Calculated properties

At the DFT-r2SCAN level, SrNi4Si4 [P4_2/nmc] shows an ε′(633 nm) of 2.5 and an ε_2 at 633 nm of 22.
According to DFT-r2SCAN, the 151Eu Mössbauer spectrum of EuMgNi2Ge2 [P-3m1] has a Eu isomer shift δ (vs. EuF3) of -8.7 mm/s, a quadrupole coupling eQV_zz at the Eu site of -4.24 mm/s, a principal component of the electric field gradient at the europium site of -3.37 ×10²¹ V/m² and an asymmetry parameter η of the Eu EFG tensor of 0.04.